Calculated properties

When amorphous Si43N27C21H9 at 2.429 g/cm³ is calculated with DFT-r2SCAN (remark: a learned potential made the glass), the ε(0) is 8.67. We ran r2SCAN+rVV10 on amorphous IWO (In:W = 90:10) (remark: a learned potential made the glass) and found that its material density is 6.986 g/cm³, its Young's modulus is 103 GPa, its average number of nearest neighbors per cation is 5.69, its mean bond length is 2.132 Å and its formation energy is -1.86 eV/atom. When amorphous Si<sub>27</sub>Ca<sub>15.9</sub>O<sub>31.4</sub>N<sub>25.7</sub> is calculated with r2SCAN with HSE06's shift (remark: a learned potential made the glass), the calculated Tauc-plot optical bandgap is 5.24 eV and the refractive index at 633 nm is 1.814. We ran a learned potential on amorphous Se-Ge-As (24 at.% Ge and 12 at.% As, balance Se) and found that its mass density ρ<sub>m</sub> is 4.017 g/cm³, its number density n is 31.44 atoms/nm³ and its ⟨CN⟩ is 2.613. When amorphous tantalum titanium tungsten oxide (Ta<sub>0.48</sub>Ti<sub>0.26</sub>W<sub>0.26</sub>O<sub>2.5</sub>) is calculated with r2SCAN with HSE06's shift (remark: a learned potential made the glass), the calculated Tauc-plot optical bandgap is 4.13 eV and the refractive index at 633 nm is 2.103. When amorphous In-Mg-O (cation ratio In:Mg = 90:10) is calculated with r2SCAN+rVV10 (remark: a learned potential made the glass), the material density is 6.567 g/cm³, the Young's modulus is 111 GPa, the average number of nearest neighbors per cation is 5.46, the mean bond length is 2.144 Å and the formation energy is -1.87 eV/atom. We ran DFT-r2SCAN on amorphous Si71B24Y5 oxynitride with 63% N (remark: a learned potential made the glass) and found that its ε(0) is 6.51. We ran DFT-r2SCAN on amorphous Si-Y-O (cation ratio Si:Y = 91:9) (remark: a learned potential made the glass) and found that its ε(0) is 4.96. We ran DFT-r2SCAN on amorphous indium germanium silicon tin oxide (In<sub>0.53</sub>Ge<sub>0.25</sub>Si<sub>0.13</sub>Sn<sub>0.09</sub>O<sub>1.735</sub>) (remark: a learned potential made the glass) and found that its ε(0) is 12.3. We ran r2SCAN with HSE06's shift on amorphous Zr-Y-Al-O (cation ratio Zr:Y:Al = 80:13:7) (remark: a learned potential made the glass) and found that its calculated Tauc-plot optical bandgap is 5.10 eV and its refractive index at 633 nm is 2.142. When amorphous S-Sb-Si (9 at.% Sb and 6 at.% Si, balance S) is calculated with DFT-HSE06 (remark: a learned potential made the glass), the calculated bandgap without tail states is 2.76 eV. We ran DFT-r2SCAN on amorphous Si<sub>24.1</sub>Al<sub>5.9</sub>Zr<sub>5.1</sub>B<sub>4.4</sub>O<sub>33.2</sub>N<sub>27.2</sub> (remark: a learned potential made the glass) and found that its ε(0) is 8.93.